Simulation summary

layered perovskite Ca3Ti2O7, (100) facet, O termination above Ca
functional: r²SCAN
tensile surface stress averaged over directions: 0.8 N/m

tetragonal Y2AuIn (P4/mmm), (102) facet, Y termination above AuIn
functional: r²SCAN
tensile surface stress averaged over directions: 1.6 N/m

L12 ScGa3, (111) facet, ScGa3 termination above ScGa3
functional: r²SCAN
tensile surface stress averaged over directions: 2.5 N/m

Ba2Zn2Bi2O (P63/mmc), (10-10) surface, ending in half a plane of Ba over Zn2Bi2O
functional: r2SCAN+rVV10
tensile surface stress averaged over directions: -0.3 N/m

alpha-beryllium dibromide, (110) facet, Br termination above Br and 2 Be
functional: r2SCAN+rVV10
tensile surface stress averaged over directions: 0.0 N/m

orthorhombic VRh2Zn (Pmmm), (001) facet, a half-occupied layer of Zn termination above Rh
functional: r²SCAN
tensile surface stress averaged over directions: 3.9 N/m

BaGe3 (P63/mmc), (0001) surface, ending in BaGe3 over BaGe3
functional: r²SCAN
tensile surface stress averaged over directions: -0.4 N/m

orthorhombic La3Ni4Si4 (Immm), (010) facet, La3Ni4Si4 termination above La3Ni4Si4
functional: r²SCAN
tensile surface stress averaged over directions: 1.3 N/m

tetragonal Ag3Sn (I4/mmm), (101) facet, a half-occupied layer of Ag termination above Ag and Sn
functional: r²SCAN
tensile surface stress averaged over directions: 0.5 N/m

lacunar spinel GaV4S8 (F-43m), (110) facet, S termination above S and V
functional: r²SCAN
tensile surface stress averaged over directions: -0.2 N/m

monoclinic Sr2FeUO6 (P2_1/c), (001) facet, a half-occupied layer of Sr2O2 termination above 2 O
functional: r2SCAN+U
tensile surface stress averaged over directions: 1.3 N/m

orthorhombic Mn3Ta2S8 (Pbam), (010) facet, S termination above Mn and S
functional: r²SCAN
tensile surface stress averaged over directions: 0.2 N/m

orthorhombic ZrIr (Cmcm), (021) facet, ZrIr termination above Zr
functional: r²SCAN
tensile surface stress averaged over directions: 0.9 N/m

tetragonal BaIrSn3 (I4mm), (100) facet, BaIrSn3 termination above BaIrSn3
functional: r²SCAN
tensile surface stress averaged over directions: 1.2 N/m

ThCr2Si2-type PrNi2As2, (101) facet, As termination above Ni
functional: r²SCAN
tensile surface stress averaged over directions: 1.7 N/m

tetragonal Cu3Sn (I4/mmm), (101) facet, a half-occupied layer of Cu termination above Cu and Sn
functional: r²SCAN
tensile surface stress averaged over directions: 0.8 N/m

orthorhombic ZrRhGe (Pnma), (001) facet, Rh termination above Ge
functional: r²SCAN
tensile surface stress averaged over directions: 2.3 N/m

cubic Hf3TaN (Pm-3m), (110) facet, a half-occupied layer of Hf termination above HfTaN
functional: r²SCAN
tensile surface stress averaged over directions: 1.7 N/m

triclinic TiTa2O6 (P-1), (010) facet, Ta termination above Ti2O6
functional: r²SCAN
tensile surface stress averaged over directions: 1.1 N/m

orthorhombic AgPdGaO4 (Imma), (101) facet, a half-occupied layer of Ga termination above Ag
functional: r²SCAN
tensile surface stress averaged over directions: 0.1 N/m

monoclinic MnTiO4 (P2_1/c), (010) facet, 2 O termination above MnTi
functional: r2SCAN+U
tensile surface stress averaged over directions: 0.7 N/m

monoclinic Nb3Se5Cl7 (P2_1/m), (001) facet, Se termination above Nb, 2 Cl, 2 Cl and Cl
functional: r2SCAN+rVV10
tensile surface stress averaged over directions: 0.2 N/m

rhombohedral Ti6GaN (R-3), (10-11) facet, a half-occupied layer of Ga termination above Ti
functional: r²SCAN
tensile surface stress averaged over directions: 1.7 N/m

stannite-type Cu2CdGeTe4, (001) facet, a half-occupied layer of Cu termination above 2 Te
functional: r2SCAN+rVV10
tensile surface stress averaged over directions: 0.1 N/m